Computed values

With PET-MAD-S 1.6 (machine-learned potential), we obtain for HfTi3Si8 (C222) (-1% biaxial strain in the (001) plane) a strain energy E_s of 3.061 meV atom⁻¹ and an average in-plane stress (tensile positive) of -3.420 GPa.

With vdW-DF, we obtain for ordered Ga1.5Al0.5BN3 (#38) (remark: doubtful: it includes the strain energy of another functional's geometry) a ΔH_f of -0.57 eV atom⁻¹.